Crystal	Symmetry	Functional	Conduction-band density-of-states effective mass [m_0]	Effective density of states at the conduction band edge at 300 K [cm⁻³]	Spacing of the two lowest conduction bands in the spin channel of the CBM [eV]	ΔE from CBM to opposite-spin CBM [eV]	Hole eff. mass [m_0]	Hole density-of-states effective mass [m_0]
orthorhombic Ag2 Ba1 Cr1 S4	I222, orthorhombic	r²SCAN	4.3	2.3e+20	0.11	0.72	0.53	0.48